Computed values

Ca3Mn2O8 [R-3m]
functional: r2SCAN+U
magnetic moment per atom: 0.00 μB per atom

rhombohedral MnNpBr6 (manganese neptunium bromide) [R-3]
functional: r2SCAN+U
magnetic moment per atom: 1.00 μB per atom

MoCo3Ga2 [P4/mmm]
functional: r2SCAN meta-GGA
magnetic moment per atom: 0.00 μB per atom

rhombohedral Tl2Mo9S11 (thallium molybdenum sulfide) [R-3]
functional: r2SCAN meta-GGA
magnetic moment per atom: 0.06 μB per atom